DFT results

Si(100)-(2×1) surface with one NH₂ and one H per dimer and all NH₂ groups aligned on one side of the row, reaction N-H* + Hf(NEtMe)4 → N-Hf(NEtMe)3* + HNEtMe (Hf(NEtMe)4 = tetrakis(ethylmethylamido)hafnium), supercell area of 1.18 nm² / r2SCAN+rVV10 (remark: this method missed its lab check on barriers; crowded by its periodic images) / energy barrier with respect to the adsorbed state 0.33 eV / ETS relative to the separated reactants -0.65 eV
amorphous HfO₂ with 6.7 OH/nm², reaction [C4H9S]* + ZrCp(NMe2)3 → NMe2* + [C4H9S]Zr(C5H5)(NMe2)2 (ZrCp(NMe2)3 = (cyclopentadienyl)tris(dimethylamido)zirconium) at a full inhibitor layer of butanethiol (bound by BuSH + OH* → C4H9S* + H2O; 3.3 per nm²), 1.19 nm² periodic slab, gas held at 10 Pa / transition-state theory on ωB97M-V//r2SCAN+rVV10 (remark: not checked against measurements; from a constrained structure, not a true saddle; one patch of a glass that a learned potential made; with estimated vibrations) / log10 of the net turnover frequency in s⁻¹ at 150 °C, neglecting competing reactions -7.8 / log10 of the net turnover frequency in s⁻¹ at 250 °C, neglecting competing reactions -7.3 / log10 of the net turnover frequency in s⁻¹ at 350 °C, neglecting competing reactions -7.0
TiN(111), with a full layer of O in the places of the next N, and H on one O in three, carrying the product of O-H* + CoCp(CO)2 → O-Co(CO)2* + CpH, reaction Co(CO)2* + H2 → Co(CO)(H2)* + CO, supercell area of 0.93 nm² / rev-vdW-DF2//r2SCAN+rVV10 (remark: not checked against measurements; the precursor's own reaction is doubtful) / ETS relative to the separated reactants 0.83 eV / E(adsorbed products) − E(separated reactants) 0.80 eV / overall reaction energy, separated reactants to separated products 1.08 eV / reaction energy for desorption of the gaseous product 0.28 eV
hydroxylated α-cristobalite SiO₂(101) (4.9 single silanols/nm²), reaction Mo(CO)6 → Mo(CO)5* + CO, supercell area of 1.63 nm² / optB88-vdW//r2SCAN+rVV10 (remark: r2SCAN+rVV10 missed its lab check on barriers) / energy barrier with respect to the adsorbed state 1.29 eV / ETS relative to the separated reactants 0.62 eV
bare W(110) slab, reaction [C8H17S]* + MoCl5 → Cl* + [C8H17S]MoCl4* at a full inhibitor layer of 1-octanethiol (bound by OctSH → C8H17S* + ½ H2; 6.1 per nm²), less one molecule per cell,, 1.48 nm² periodic slab, gas held at 10 Pa / transition-state theory on r2SCAN+rVV10 (remark: not checked against measurements; from a constrained structure, not a true saddle; the adsorbed precursor is ionized, so this holds only at about one per cell; the top may be a constrained point on the way into the layer; with estimated vibrations) / log10 of the pre-exponential factor for the reaction from the adsorbed state in s⁻¹ at 400 °C 12.2 / log10 of the surface reaction rate constant relative to the adsorbed state, k in s⁻¹, T = 400 °C 7.6
bare Ru(0001) slab, reaction CoCp2 → C10H9Co* + H* (by C-H scission; CoCp2 = bis(cyclopentadienyl)cobalt) at a full inhibitor layer of bis(dimethylamino)dimethylsilane (bound by SiMe2(NMe2)2 → SiC6H17N2* + ½ H2; 1.9 per nm²), supercell area of 1.57 nm² / r2SCAN+rVV10 (remark: not checked against measurements; the inhibitors move aside, over an unknown barrier) / ETS relative to the separated reactants 0.24 eV / energy barrier with respect to the adsorbed state 0.98 eV / increase in TS energy caused by the inhibitor, relative to the uninhibited surface, each at its best site 1.86 eV / E(adsorbed products) − E(separated reactants) -0.71 eV
amorphous Al₂O₃ with 7.2 OH/nm², bis(acetylacetonato)dioxomolybdenum adsorbed on a full inhibitor layer of acetic acid (bound by AcOH + OH* → C2H3O2* + H2O; 5.4 per nm²), supercell area of 1.11 nm² / r2SCAN+rVV10 (remark: crowded by its periodic images; one patch of a glass that a learned potential made; the reference layer relaxed to a lower form; the slab has a lower form) / nearest-neighbor distance from the molecule's H to inhibitor O 2.21 angstrom / precursor Mo height above the top non-hydrogen atom of the undisturbed layer 1.8 angstrom / net Bader charge of the adsorbed molecule -0.01 e
amorphous Si₃N₄ with surface densities of 4.3 NH₂ and 4.3 NH per nm², reaction N-H* + Ru(acac)2(CO)2 → N-Ru(acac)(CO)2* + Hacac (Ru(acac)2(CO)2 = bis(acetylacetonato)dicarbonylruthenium), 2.33 nm² periodic slab, gas held at 10 Pa / transition-state theory on optB88-vdW//r2SCAN+rVV10 (remark: r2SCAN+rVV10 missed its lab check on sticking probabilities; its edge-sharing tetrahedra may be unusually reactive; one patch of a glass that a learned potential made; the saddle may be that of another motion; the slab has a lower form) / log10 of the net turnover frequency in s⁻¹ at 150 °C, neglecting competing reactions -8.1 / log10 of the net turnover frequency in s⁻¹ at 250 °C, neglecting competing reactions -6.0 / log10 of the net turnover frequency in s⁻¹ at 350 °C, neglecting competing reactions -4.9 / log10 of the net turnover frequency in s⁻¹ at 450 °C, neglecting competing reactions -4.4